compound; case; functional; remark; short lattice constant of the pseudocubic cell [Å]; length of the middle pseudocubic axis [Å]; longest edge of the pseudocubic cell [Å]
indium-doped tetragonal ZrO2 (space group P42/nmc) with In on 6.25% of its cation sites and compensating vacancies on 1.56% of its O sites; clamped to the polar phase's (111) plane at +2% biaxial strain, in its own lowest orientation, one quasi-random Zr30In2O63 cell; DFT-LDA; "not checked against measurements; the tetragonal cell is distorted, and is tetragonal only on average"; 5.075; 5.078; 5.177